First-principles data

[LDA] AlTaCo6 (space group P4/mmm): V/N = 10.8 Å3/atom
[HSE06@PBE] MgPbO2 (space group P4mm): calculated minimum direct band gap = 2.927 eV
[GFN1-xTB (tight binding)] CuAu-ordered AlGaAs2 (space group P-4m2), +0.5% uniaxial strain along [100]: strain energy E_s = 0.140 meV/atom, uniaxial stress σ (positive in tension) = 0.392 GPa
[r2SCAN] ordered Ga₀.₇₅Al₀.₂₅P (space group P4̄m2), with the lattice vectors of Ga₃AlAs₄: incompressibility = 52 GPa